compound; system; functional; remark; thermochemical threshold energy at 0 K [eV]
the gas-phase dissociative electron attachment e⁻ + AlMe2(SH) → AlMe(SH) + CH3⁻; -; B2GP-PLYP-D3(BJ)//ωB97X-D3(BJ); not checked against measurements; 3.48
gas-phase DI process e⁻ + CH2NH2 → 2e⁻ + NH2⁺ + CH2; parent molecule: aminomethyl radical; ωB97M-V//ωB97X-D3(BJ); not checked against measurements; 15.51
gas-phase dissociative electron attachment e⁻ + NiCl2(SMe2) → NiCl2⁻ + Me2S; -; ωB97M-V//ωB97X-D3(BJ); not checked against measurements; -1.86
the gas-phase dissociative ionization e⁻ + Ir(CO)3 → Ir(CO)2⁺ + CO + 2 e⁻; -; r2SCAN-D4//ωB97X-D3(BJ); "not checked against measurements; a ground state's spin is unsure"; 10.33
gas-phase dissociative ionization e⁻ + NbCl4(SMe) → NbCl3(SMe)⁺ + Cl + 2 e⁻; -; ωB97M-V//ωB97X-D3(BJ); not checked against measurements; 10.41
gas-phase dissociative electron attachment e⁻ + MoO2(NEtMe) → MoO2 + NEtMe⁻; -; B2GP-PLYP-D3(BJ)//ωB97X-D3(BJ); not checked against measurements; 3.45
gas-phase dissociative electron attachment e⁻ + NiCl2(NCMe) → NiCl2⁻ + MeCN; NCMe: acetonitrile; PBE0-D3(BJ)//ωB97X-D3(BJ); not checked against measurements; -1.90
gas-phase ion-pair formation e⁻ + InMe3(SMe2) → InMe3⁻ + Me2S⁺ + e⁻; -; r2SCAN-D4//ωB97X-D3(BJ); not checked against measurements; 8.62
process e⁻ + Ta(SH)2 → Ta(SH)⁻ + SH (DEA, gas phase); -; r2SCAN-D4//ωB97X-D3(BJ); "not checked against measurements; a ground state's spin is unsure"; 3.10
gas-phase DEA reaction RuF3(NH2) + e⁻ → RuF2(NH2) + F⁻; -; r2SCAN-D4//ωB97X-D3(BJ); "not checked against measurements; a ground state's spin is unsure"; 0.79
ion-pair dissociation of gaseous ClO into O⁺ and Cl⁻ by electron impact; -; r2SCAN-D4//ωB97X-D3(BJ); not checked against measurements; 13.07
gas-phase dissociative electron attachment e⁻ + PMe2(NHMe) → PMe(NHMe)⁻ + CH3; -; r2SCAN-D4//ωB97X-D3(BJ); not checked against measurements; 2.37
the gas-phase dissociative electron attachment e⁻ + AsH(OMe) → AsH + OCH3⁻; -; PBE0-D3(BJ)//ωB97X-D3(BJ); not checked against measurements; 1.29
gas-phase DI process e⁻ + Si(SiH3)Cl → 2e⁻ + SiCl⁺ + SiH3; -; B2GP-PLYP-D3(BJ)//ωB97X-D3(BJ); not checked against measurements; 9.66
dissociative (e,2e) ionization of gas-phase Ga(OH)3 to OH⁺ and neutral Ga(OH)2; -; PBE0-D3(BJ)//ωB97X-D3(BJ); not checked against measurements; 17.12
the gas-phase dissociative electron attachment e⁻ + MgMe(OH) → Mg(OH)⁻ + CH3; -; ωB97M-V//ωB97X-D3(BJ); not checked against measurements; 1.66
gas-phase dissociative ionization e⁻ + ScEtCl2 → ScCl2 + C2H5⁺ + 2 e⁻; -; ωB97M-V//ωB97X-D3(BJ); "not checked against measurements; unsure, as CCSD(T) disagrees"; 10.85
F⁺ fragment ion production via e⁻ + InF3(C2H4) → InF2(C2H4) + F⁺ + 2e⁻ in the gas phase; -; r2SCAN-D4//ωB97X-D3(BJ); not checked against measurements; 22.12
gas-phase DEA reaction SiHF3 + e⁻ → SiHF2 + F⁻; -; r2SCAN-D4//ωB97X-D3(BJ); not checked against measurements; 3.54
gas-phase reaction e + NbBr → Br⁺ + Nb + 2e; -; CCSD(T)//ωB97X-D3(BJ); "not checked against measurements; includes a large, rough spin-orbit shift"; 15.56
gas-phase ion-pair formation e⁻ + As(SiMe3)Cl2 → AsCl2⁻ + SiMe3⁺ + e⁻; -; PBE0-D3(BJ)//ωB97X-D3(BJ); "not checked against measurements; a ground state's spin is unsure"; 7.27
gas-phase dissociative ionization e⁻ + NMe2Pr → (CH3)2NCHCH2CH3 + H⁺ + 2 e⁻; parent molecule: N,N-dimethylpropylamine; CCSD(T)//ωB97X-D3(BJ); -; 17.52
gas-phase ion-pair formation e⁻ + SnEt2 → SnEt⁺ + C2H5⁻ + e⁻; -; r2SCAN-D4//ωB97X-D3(BJ); not checked against measurements; 9.16
gas-phase ion-pair formation e⁻ + OsMe4 → OsMe3⁺ + CH3⁻ + e⁻; -; PBE0-D3(BJ)//ωB97X-D3(BJ); not checked against measurements; 10.08
the gas-phase ion-pair formation e⁻ + SiH3(NMe2) → SiH3⁻ + NMe2⁺ + e⁻; -; B2GP-PLYP-D3(BJ)//ωB97X-D3(BJ); "not checked against measurements; a ground state's spin is unsure; the ion is taken intact, though it has a lower isomer"; 11.36
Cl-atom loss on electron ionization of gaseous TaCl5(C2H4) (products: TaCl4(C2H4)⁺ + Cl + 2 e⁻); -; PBE0-D3(BJ)//ωB97X-D3(BJ); not checked against measurements; 10.55
gas-phase DEA reaction InCl(AsH3) + e⁻ → In(AsH3) + Cl⁻; -; r2SCAN-D4//ωB97X-D3(BJ); not checked against measurements; 0.90
the gas-phase dissociative electron attachment e⁻ + GeOCl → GeO + Cl⁻; -; PBE0-D3(BJ)//ωB97X-D3(BJ); not checked against measurements; -1.91
gas-phase dissociative electron attachment e⁻ + SiCl(NMe2) → SiCl⁻ + NMe2; -; PBE0-D3(BJ)//ωB97X-D3(BJ); not checked against measurements; 2.60
Cl⁻ + Mg(CF3)⁺ ion-pair channel of gas-phase Mg(CF3)Cl under electron impact; -; ωB97M-V//ωB97X-D3(BJ); not checked against measurements; 8.66
dissociative (e,2e) ionization of gas-phase Ru(C2H4)(CO)2 to CO⁺ and neutral Ru(C2H4)(CO); -; CCSD(T)//ωB97X-D3(BJ); "not checked against measurements; a ground state's spin is unsure"; 15.79
the gas-phase dissociative ionization e⁻ + CHClBr2 → CHBr2 + Cl⁺ + 2 e⁻; -; PBE0-D3(BJ)//ωB97X-D3(BJ); -; 16.09